* Mg$_3$Sn$_2$ZnO$_6$ (#6), F$_\text{O}$ (next to 1 Mg and 3 Sn), 1 in 24: LDA (remark: doubtful: it includes the strain energy of another functional's geometry) substitution energy 0.0 eV
* Nb$_3$Ge$_2$ (#127): PBEsol density of states within about 0.4 eV of the Fermi level 0.576 states/eV per atom
* Y$_5$RuIr$_4$ (#123): MACE-MPA-0 (machine-learned potential) elastic constant C44 51.30 GPa, Poisson's ratio (Hill average) 0.343, longitudinal speed of sound in a polycrystal 4.167 km/s, transverse speed of sound in a polycrystal 2.036 km/s, elastic Debye temperature 249.8 K
* HfTa3Mn8 (P3m1): r²SCAN (remark: doubtful) largest spin moment on one atom 2.667 μB
* (110)-oriented Ba$_3$In$_2$As$_4$ surface (#12), 12.5 Å film: HSE06 mean distance to the nearest neighbour 2.805 Å, distance between the film's outermost nuclei 11.60 Å, shortest distance between two atoms 2.525 Å
* Ti4NiAg (P4/mmm): EAM (force field) elastic constant C44 61.76 GPa, Poisson's ratio (Hill average) 0.352, longitudinal speed of sound in a polycrystal 5.025 km/s, transverse speed of sound in a polycrystal 2.400 km/s, elastic Debye temperature 314.7 K
* lithium niobite (LiNbO$_2$), Ga$_\text{Nb}$, 1 in 8: HSE06 calculated widest gap near the Fermi level 0.340 eV, calculated gap between filled and empty levels 0.136 eV
* MoP2 (Cmc21), Se substituting for Mo, 1 in 12: HSE06 substitution energy 5.0 eV
* Zn2Cr3GaSe8 (R-3m), neutral Se vacancy (next to 3 Cr and 1 Zn), 28-atom cell, from the pure elements: HSE06 (remark: not the ground state; doubtful: it includes the strain energy of another functional's geometry) formation energy 2.7 eV
* ZrPt$_2$Se$_5$Te (#8), two-dimensional crystal, 3 layers: TASK (remark: doubtful) electron affinity 4.2 eV
* Co$_7$Ni$_5$ (#25), neutral v$_\text{Co}$ (site 5 of 5), 36-atom cell: BEEF-vdW density of states within about 0.4 eV of the Fermi level 1.170 states/eV per atom, spin polarisation near the Fermi level -71.43 %, net spin moment of the cell 43.16 μB, largest spin moment on one atom 1.752 μB
* (001)-oriented Ag$_2$GeS$_3$ surface (#14), 11.7 Å film: r²SCAN electron affinity 3.7 eV
* (010)-oriented Sr$_2$ZnGeN surface (#11), 5.6 Å film: optB88-vdW density of states within about 0.2 eV of the Fermi level 0.318 states/eV per atom
* silver rhodium chloride (Ag2RhCl6) (R-3): rVV10 density of states within about 0.4 eV of the Fermi level 0.902 states/eV per atom
* Al$_2$NP (#26), As$_\text{N}$, 1 in 16: MS0 (remark: doubtful: it includes the strain energy of another functional's geometry) substitution energy 2.2 eV
* (100)-oriented TiTa$_2$Nb$_2$ surface (#12), 20.0 Å film: r²SCAN+SOC calculated band gap 0.0 eV
* Mn$_2$CoS$_2$O$_4$ (#8): rVV10 volume 13 Å³/atom
* A-site-ordered perovskite YMn3Al4O12: PBEsol (remark: not the ground state) bulk modulus 224 GPa
* KPdH (Cmcm), (100) surface, 10.9 Å film: HSE06 ionization energy 3.7 eV
* Pt$_4$Ni$_2$GeSi$_2$ (#6), Sb$_\text{Si}$ (site 2 of 2), 1 in 8: PET-OMat-S (machine-learned potential) substitution energy 1.9 eV
* chalcopyrite ZnSnAs2 (I-42d): PET-MAD-S 1.6 (machine-learned potential) formation energy -0.3 eV/atom; vs measured: formation enthalpy -58.6 kJ/mol
* Ga$_3$NP$_2$ (#44), neutral v$_\text{Ga}$ (next to 2 N and 2 P), 30-atom cell, from the pure elements: PBEsol formation energy 3.7 eV
* MgLaSn (#194), neutral v$_\text{Mg}$, 36-atom cell, from the pure elements: PET-MAD-S 1.6 (machine-learned potential) formation energy 0.7 eV
* Ti5Ru4Pd (P4/mmm): BEEF-vdW density of states within about 0.4 eV of the Fermi level 0.677 states/eV per atom